Calculated properties

[r2SCAN] WSiGe (No. 123), (1,1) superlattice: D(E) averaged from about 0.4 eV below to about 0.4 eV above EF = 0.171 states/eV per atom
[PBEsol] AlInB2Sb4 (No. 115), (2,2) superlattice: D(E) averaged from about 0.4 eV below to about 0.4 eV above EF = 0.133 states/eV per atom
[BLYP] Ti2MoWC2 (No. 156), (1,1) superlattice: D(E) averaged from about 0.4 eV below to about 0.4 eV above EF = 0.533 states/eV per atom
[PBEsol] PdPtTe2Se2 (No. 156), (2,2) superlattice: D(E) averaged from about 0.4 eV below to about 0.4 eV above EF = 0.378 states/eV per atom
[r2SCAN] Rh2SiGe (No. 26), (1,1) superlattice: D(E) averaged from about 0.4 eV below to about 0.4 eV above EF = 0.352 states/eV per atom
[PW91] HfTiC2 (No. 187): D(E) averaged from about 0.4 eV below to about 0.4 eV above EF = 0.147 states/eV per atom
[PBEsol] Co2NiPdSi3Ge (No. 6), (1,1) superlattice: D(E) averaged from about 0.4 eV below to about 0.4 eV above EF = 0.392 states/eV per atom
[PBE] LuIr3B2 (No. 191): D(E) averaged from about 0.4 eV below to about 0.4 eV above EF = 0.328 states/eV per atom